DFT results

According to PBE0, Al₂PBr in P6̄m2 (P = 2 GPa) has a calculated electronic band gap of 0.0 eV. According to DFT (LDA), a sheet of NbS2 has a DOS within ~0.2 eV of EF of 0.880 states/eV per atom. At the EAM (force field) level, Fe₅Co₄Pt₂Ni₃ in P4mm (ε_[001] = +1.5%, uniaxial) shows an average volume per atom of 12 Å3/atom. At the DFT (PBEsol) level, Ba₂PbSnO₆ in Fm3̄m (remark: doubtful) shows a lowest zone-center optical phonon frequency (negative if imaginary) of -134.6 cm-1.